DFT results

3C-carborundum, point defect C_{i}, 3C polytype, charge +1, D2 but nearly D2d symmetry | r2SCAN meta-GGA | bond length r(C–C) in the defect center 1.315 angstrom | net spin magnetic moment 1 Bohr magnetons